Simulation summary

wurtzite InSb (P63mc) was studied in r2SCAN meta-GGA, where its lowest zone-center optical phonon frequency (negative if imaginary) equals 32.31 1/cm.
AuCl (P63/mmc) was studied in SCAN (remark: doubtful: it relaxed to a cell whose proportions differ from the given one's by over 8%), where its lowest zone-center optical phonon frequency (negative if imaginary) equals -101.1 1/cm.
HfSnS2Se2 (No. 156) (uniaxial strain ∥ [11-20]: -0.75%) was studied in r²SCAN+D3(BJ), where its lowest zone-center optical phonon frequency (negative if imaginary) equals 19.11 1/cm.
Within PET-MAD-S 1.6 (machine-learned potential), WSiC2 (No. 156) is found to have a lowest zone-center optical phonon frequency (negative if imaginary) of 56.07 1/cm.
Within PET-MAD-S 1.6 (machine-learned potential), WMoN2 (P-6m2) (-1% biaxial strain in the (0001) plane) is found to have a lowest zone-center optical phonon frequency (negative if imaginary) of 97.78 1/cm.
HfZr3N4 (No. 221) was studied in GGA-PBEsol, where its lowest zone-center optical phonon frequency (negative if imaginary) equals 167.0 1/cm.
Within SevenNet-0 (machine-learned potential), NiBi2SnO6 (No. 146) is found to have a lowest zone-center optical phonon frequency (negative if imaginary) of 76.79 1/cm.
SnGe4Si (No. 156) ((11-20) in-plane biaxial strain of -1.5%) was studied in MACE-MPA-0 (machine-learned potential), where its lowest zone-center optical phonon frequency (negative if imaginary) equals 51.27 1/cm.